CrCoAs (P4/nmm, tetragonal), +3% biaxial strain in the (001) plane / LDA / magnetization M: 0.7 μB/atom